{"formula": "PtCu3", "sg": "Pm-3m", "case": "V substituting for Pt, 1 in 8", "xc": "HSE12s", "DOS within ~0.4 eV of EF [states/eV per atom]": 0.215, "spin polarisation near the Fermi level [%]": -4.38, "max. atomic spin moment ms [μ_B]": 2.512}
{"formula": "In7GaTe3Se5", "sg": "P3m1", "case": "neutral Te-on-In antisite (site 2 of 7), 48-atom cell, from the pure elements", "xc": "r²SCAN+D3(BJ)", "formation energy [eV]": 2.18}
{"formula": "Ag12Zn3Ga", "sg": "P4/mmm", "case": "neutral Ag-on-Zn antisite (site 1 of 2), 32-atom cell, from the pure elements", "xc": "MACE-MPA-0 (machine-learned potential)", "formation energy [eV]": 0.13}
{"formula": "orthorhombic ordered Cs0.5Rb1.5CdSnTe4", "sg": "P222", "xc": "PBEsol", "heat of formation [eV per atom]": -0.62}
{"formula": "orthorhombic Ag2S (001)", "sg": "P212121", "case": "10.6 Å thick film", "xc": "HSE06", "electron affinity χ [eV]": 5.10, "experiment": "Ag2S (P21/c): electron affinity 3.66 eV"}
{"formula": "Tl2CuAsO4", "sg": "P21", "xc": "DD-RSH-CAM", "theoretical widest gap in the density of states around EF [eV]": 3.728, "theoretical HOMO-LUMO gap [eV]": 3.728}
{"formula": "RhNiCu4", "sg": "P4/mmm", "case": "(110) surface, 7.3 Å film", "xc": "LDA", "remark": "doubtful: it includes the strain energy of another functional's geometry", "γ_surf [J m⁻²]": 2.31}
{"formula": "rhombohedral ordered AlP0.2As0.2Sb0.6 (11-20)", "sg": "R3m", "case": "6.3 Å thick film", "xc": "HSE06", "γ_surf [J m⁻²]": 0.67}
{"formula": "B2 InRh", "xc": "LDA (VWN)", "DOS within ~0.4 eV of EF [states/eV per atom]": 0.508}
{"formula": "trigonal AlRe8TiZr2", "sg": "P3m1", "xc": "MACE-MPA-0 (machine-learned potential)", "Debye temperature from elastic wave velocities [K]": 302.3}
{"formula": "trigonal Zn2MgN2 (10-11)", "sg": "P-3m1", "case": "12.8 Å thick film", "xc": "r2SCAN", "E_vac − E_VBM [eV]": 3.86}
{"formula": "rhombohedral WTi2C2", "sg": "R3m", "case": "Nb replacing Ti (Nb(Ti)) (3-fold site), sublattice concentration 1/14", "xc": "PBEsol", "ΔE_sub [eV]": 0.25}
{"formula": "Ti5In2Bi", "sg": "I4/mmm", "case": "(100) surface, 6.3 Å film", "xc": "r2SCAN", "avg. NN distance rNN [Å]": 2.884, "slab thickness d between the centres of the outermost atoms [Å]": 4.543, "min. internuclear distance [Å]": 2.805}
{"formula": "monoclinic ordered Cs0.5K0.5TiO6I", "sg": "C2", "xc": "optPBE-vdW", "remark": "doubtful", "directionally averaged hole effective mass (harmonic mean) [m_e]": 3.760}
{"formula": "Hg2Yb", "case": "(11-20)-oriented film, t ≈ 10 Å, outermost Hg atoms replaced with Au", "xc": "r2SCAN", "remark": "4f levels left out", "theoretical Eg [eV]": 0.00}
{"formula": "Co3Sn4", "sg": "R-3m", "xc": "r²SCAN-L", "DOS within ~0.4 eV of EF [states/eV per atom]": 0.890}